Calculated properties

compound, case, theory, remark, activation energy for molecular desorption from the Arrhenius equation at 250 °C [eV], decadic logarithm of the molecular desorption rate constant in s⁻¹ at 150 °C, decadic logarithm of the molecular desorption rate constant in s⁻¹ at 250 °C, decadic logarithm of the molecular desorption rate constant in s⁻¹ at 350 °C
clean (111) surface of copper, "HfCl4 adsorbed on a full inhibitor layer of 1,3-diisopropylimidazol-2-ylidene (bound by IiPr → IiPr*; 1.3 per nm²), less one molecule per cell,, 1.48 nm² cell", transition-state theory on rev-vdW-DF2//r2SCAN+rVV10, not checked against measurements; with estimated vibrations, 1.05, 4.4, 6.8, 8.4